Simulation summary

Task: estimate the DFT (r2SCAN) result for W6RuCo (Pm-3).
Answer: calculated bandgap 0.00 eV

Q: What does HISS give for CuLaO (P4/nmm)?
A: The N(E) within ~0.2 eV of EF is 0.181 states/eV per atom.

Task: estimate the DFT (LDA) result for GaIrMgZr (F-43m).
Answer: heat of formation -0.62 eV atom⁻¹

Q: What does DFT (r2SCAN) give for Ga3P2Sb (I-4m2) ((001) biaxial strain, ε∥ = +2.4%, ε⊥ = 0)?
A: The ΔE vs. the undeformed cell is 12.75 meV atom⁻¹ and the direction-averaged in-plane stress σip (positive for tension) is 3.649 GPa.

Task: estimate the hybrid DFT (HSE06) result for Cd2Te5Zn3 (I-4m2).
Answer: wavenumber of the lowest-lying optical phonon at the Brillouin zone centre (negative if imaginary) 33.91 cm-1

Q: What does PET-OMat-S (machine-learned potential) give for Ca2Pd3Si (R-3m)?
A: The elastic constant C44 is 19.93 GPa, the VRH Poisson's ratio is 0.333, the longitudinal acoustic velocity (polycrystalline average) is 4.607 km s⁻¹, the transverse wave speed cT in a polycrystalline solid is 2.306 km s⁻¹ and the Debye temperature (elastic) is 290.8 K.

Task: estimate the SevenNet-0 (machine-learned potential) result for CrNi5 (F-43m) (remark: not the ground state).
Answer: polycrystalline shear modulus in the Voigt-Reuss-Hill approximation 59.33 GPa, E_VRH 159.2 GPa, elastic constant C11 228.7 GPa, elastic constant C12 136.6 GPa, elastic constant C44 70.30 GPa and VRH Poisson's ratio 0.341

Task: estimate the hybrid DFT (HSE06) result for LaCaSi4 (P-3m1) (on the lattice of SrCaSi4).
Answer: N(E) within ~0.2 eV of EF 0.293 states/eV per atom

Task: estimate the DFT (r2SCAN) result for CdMg2Se3TeZn (Pmm2).
Answer: highest Γ-point phonon frequency of the simulation cell 293.3 cm-1 and formation energy referenced to the Pmm2 phases of Mg2CdZnTe4 and Mg2CdZnSe4 6.975 meV atom⁻¹

Task: estimate the PET-OMAD-S (machine-learned potential) result for As2Si2TaW (P4mm).
Answer: bulk elastic modulus 167 GPa

Q: What does DFT (PBEsol) give for F6LaRh (R-3) (cell parameters taken from YRhF6) (remark: without LO-TO splitting)?
A: The highest Γ-point phonon frequency is 583 cm-1.

Task: estimate the hybrid DFT (HSE06) result for InRhSc4 (P4/mmm).
Answer: heat of formation -0.60 eV atom⁻¹